Crystal  Case  Theory  Remark  Result
one indium atom incorporated on the nickel sublattice of NiSi at 0.5 Å below the Ni/Si-terminated (111) face  b < a < c setting  r2SCAN+rVV10 on rescaled rev-vdW-DF2 geometries  the same calculation in rev-vdW-DF2 missed its lab check on pure metals; a host atom moved far off its site  substitution energy of In for Ni (In referenced to gas-phase InH3 minus 3/2 H2, Ni to ferromagnetic bulk Ni) -1.52 eV
amorphous SiN:H network in which H makes up 20% of the atoms (Si44N62H26 cell)  reaction Si-N + H2S → Si-SH + H-N of one molecule with one Si-N bond, for one representative 1.75 Å Si–N bond, attacked Si coordinated by 4 N, leaving N by 3 Si, at 112° and 124° to the breaking bond  transition-state theory on r2SCAN+rVV10  not checked against measurements; the glass is a bond-switching model; other bonds change too; may be several orders of magnitude too high; the attacked bond doesn't fully break; no tunnelling or back reaction  log10 rate coefficient (s⁻¹, molecule already at the bond, 25 °C) -72.7; log10 of the reaction rate per bond in s⁻¹ at 25 °C, in equilibrium with the gas at 1 bar -97.2
gas-phase dissociative ionization e⁻ + ZnCl(NMe2) → Zn(NMe2) + Cl⁺ + 2 e⁻  -  r2SCAN-D4//ωB97X-D3(BJ)  not checked against measurements  thermodynamic energy threshold E_thr at 0 K 17.56 eV
P-substituted C54-TiSi2(111) (Si-terminated, one Si → P, site depth 4.4 Å)  indexed with a < b < c  r2SCAN+rVV10 on rescaled rev-vdW-DF2 geometries  the same calculation in rev-vdW-DF2 missed its lab check on pure metals; the clean surface is partly reconstructed  substitution energy of P for Si (P referenced to gas-phase PH3 minus 3/2 H2, Si to solid Si) -0.49 eV
Al(iPr)3 adsorbed on hydroxylated α-Al2O3(0001), with 15.3 bridging OH per nm²  coverage 0.73 per nm², intact  HSE06-D3//r2SCAN+rVV10  not checked against measurements  adsorption energy (negative if bound) -1.74 eV
the reaction CH3C(O)CHCHCHCH* + O* → CH2C(O)CHCHCHCH* + OH* on Rh(111)  -  optB88-vdW//rev-vdW-DF2  the same calculation in rev-vdW-DF2 missed its lab check; the barrier may be too low, as DFT didn't follow the whole path  activation energy relative to the separately adsorbed reactants 1.08 eV
clean Ru(0001) surface  surface Ru atom (bonded to 9 Ru, and to S of the adsorbate; 0.1 Å above the adsorbate-free surface's top heavy atom) beside intact adsorbed SO2, surface coverage 0.99 nm⁻²  r2SCAN on r2SCAN+rVV10 geometries  -  net Bader charge of the ruthenium atom in the ground state -0.01 e; QTAIM charge of Ru in the presence of the core hole, including the hole's charge -0.30 e
ZnCl2 + SiF2 → Zn(SiClF2)Cl (insertion, gas phase)  -  r2SCAN-D4//ωB97X-D3(BJ)  -  heat of reaction ΔH at 298 K -159.9 kJ mol⁻¹
a-SiO2 with an OH site density of 4.1 sites/nm²  reaction O-H* + Ru(chd)(CO)3 → O-Ru(CO)3(chd·H)* (Ru(chd)(CO)3 = tricarbonyl(1,3-cyclohexadiene)ruthenium) at a full inhibitor layer of trimethoxy(propyl)silane (bound by Si(nPr)(OMe)3 + H* → SiC5H13O2* + CH4O; 2.8 per nm²), less one molecule per cell,, in-plane cell area 1.45 nm²  r2SCAN+rVV10  one patch of a glass that a learned potential made; the slab has a lower form  atoms-in-molecules (AIM) charge of the reacting Ru atom at the transition state 0.98 e; atoms-in-molecules (AIM) charge of the reacting C atom at the transition state 0.01 e
monoclinic hafnium(IV) oxide  point defect Rh_{Hf}, net magnetization 0 μB (q = -3), 1 μB (q = -4), metastable geometry for q = -3  r2SCAN + one-dimensional multiphonon theory with HSE06 coupling  a lower electronic state was found; one charge is never the lowest (negative U); the repulsion is overstated; depends on where the coupling is taken; such values missed their lab check badly, and real capture can be far faster  electron capture cross section by direct multiphonon emission at 300 K for the defect in charge state -3 7.5e-23 cm²
zinc blende carborundum  point defect Li_{Si}  DD-RSH-CAM  -  PL band width W(300 K) for hole capture by the -1 state 0.41 eV
free-electron attachment to gas-phase Si(CF3) producing the atomic silicon anion and neutral CF3  -  r2SCAN-D4//ωB97X-D3(BJ)  not checked against measurements  thermodynamic energy threshold E_thr at 0 K 1.13 eV